Simulation summary

Task: estimate the ωB97X-D3(BJ) result for the product complex that precedes separation into CH3CHSH and Si(OH)(OSiH3)3 in the vapor-phase CH3CH2SH + Si(O)(OSiH3)3 reaction (doublet; second reactant: a molecular model of a non-bridging oxygen, which is an Si-O radical; surface modeled: silica).
Answer: interatomic distance R(C-H) for the bond cleaved during the reaction 2.15 Å, Mayer bond order of the C–H bond broken in the reaction 0.10, r(O–H) for the bond made in the reaction 0.97 Å and Mayer bond order (MBO) of the O–H bond created during the reaction 0.89

Task: estimate the ωB97X-D3(BJ) result for gaseous CHI3 (name: triiodomethane).
Answer: r(C-H) 1.082 Å, distance from central C to ligand I 2.109 Å, H–C–I interatomic angle 107 ° and I–C–I angle 112 °

Task: estimate the ωB97X-D3(BJ) result for the transition state of the gas-phase abstraction Zn(C2H5)2 + H → Zn(C2H4)(C2H5) + H2 (doublet path).
Answer: length of the breaking C–H bond 1.31 Å, Mayer bond order of the breaking C–H bond 0.55, length of the forming H–H bond 0.99 Å and Mayer bond index of the incipient H–H bond 0.43

Q: What does ωB97X-D3(BJ) give for the gas-phase abstraction Ir(MeCp)(cod) + H → Ir(cyclo[CH2CH2CHCHCH2CHCHCH])(MeCp) + H2 (cod: 1,5-cyclooctadiene)?
A: The d(C-H) for the reacting bond of reactant 1 is 1.11 Å, the Mayer bond order (MBO) of the reactive C–H bond in the first reactant is 0.93, the Ir Hirshfeld charge (first reactant) is 0.19 e and the Hirshfeld (stockholder) charge on the carbon atom at the site of reaction in the first reactant is -0.08 e.

Q: What does ωB97X-D3(BJ) give for the reactant complex of the gas-phase abstraction Ir(MeCp)(chd) + NH2 → Ir(cyclo[C(CH2)CHCHCHCH])(chd) + NH3 (doublet; chd: 1,3-cyclohexadiene)?
A: The interatomic distance R(C-H) for the bond cleaved during the reaction is 1.10 Å, the Mayer bond order of the C–H bond broken in the reaction is 0.96, the r(N–H) for the bond made in the reaction is 2.61 Å and the Mayer bond order (MBO) of the N–H bond created during the reaction is 0.00.

Task: estimate the ωB97X-D3(BJ) result for the reactant complex of the gas-phase abstraction Ru(cymene)(tmm) + OH → Ru(cyclo[C(CH(CH3)2)CHCHC(CH2)CHCH])(tmm) + H2O (doublet; cymene: p-cymene, tmm: trimethylenemethane).
Answer: interatomic distance R(C-H) for the bond cleaved during the reaction 1.10 Å, Mayer bond order of the C–H bond broken in the reaction 0.96, r(O–H) for the bond made in the reaction 4.77 Å and Mayer bond order (MBO) of the O–H bond created during the reaction 0.00

Q: What does ωB97X-D3(BJ) give for the gas-phase reaction CH3CH2SH + Si(O)(OSiH3)3 → CH2CH2SH + Si(OH)(OSiH3)3 (second reactant: a molecular model of a non-bridging oxygen, which is an Si-O radical; surface modeled: silica)?
A: The d(C-H) for the reacting bond of reactant 1 is 1.10 Å, the Mayer bond order (MBO) of the reactive C–H bond in the first reactant is 0.97 and the Hirshfeld (stockholder) charge on the carbon atom at the site of reaction in the first reactant is -0.12 e.

Task: estimate the PBE0-D3(BJ) result for gaseous SiBr2(CH3)2.
Answer: C-H bond distance 1.09 Å, Si-C bond distance 1.85 Å and Si-Br bond distance 2.23 Å